Simulation summary

1. fluorinated wurtzite ZnO(10-10), with 11.9 F per nm², surface Zn atom (bonded to 3 F and O, and to O of the adsorbate; 1.2 Å below the adsorbate-free surface's top heavy atom) beside intact adsorbed HCOOH, coverage 0.75 per nm²: r2SCAN ΔSCF on r2SCAN+rVV10 geometries (remark: its lab check passed, but had no case like this; the surface is metastable, as it has a lower form; its calibration, in a metal, may not carry over; at best metastable, as a reacted form is lower) Zn 2p3/2 binding energy (referenced to the vacuum level of the adsorbate-free surface, calibrated to one measured line) 1028.37 eV